Computed values

crystal  space group  system  functional  result
barium magnesium fluoride Ba2MgF6  I4/mmm  +1.5% shear, axes [001] and [100]  HSE06  calculated E_g^dir 9.118 eV; strain-induced change in total energy 0.370 meV atom⁻¹; shearing stress (τ) 0.511 GPa
magnesium cadmium zinc oxide Mg2Cd2ZnO5  Cm  -  HSE06  calculated E_g^dir 2.383 eV
C22H16N2  P21/c  at 1 GPa  HSE06+D3  calculated E_g^dir 2.869 eV
gallium selenide GaSe2  P1  uniaxial strain ∥ [100]: +2.4%  M08-HX  calculated E_g^dir 4.090 eV
Sr2TeI2  R-3m  -  DD-PBE0  calculated E_g^dir 4.770 eV
B2CS  I-42d  -  WC  calculated E_g^dir 1.220 eV
magnesium indium hydride MgInH5  Immm  -  AM05  calculated E_g^dir 2.644 eV
scandium aluminum indium selenide Sc2AlInSe6  Cm  -  r2SCAN+D3(BJ)  calculated E_g^dir 1.527 eV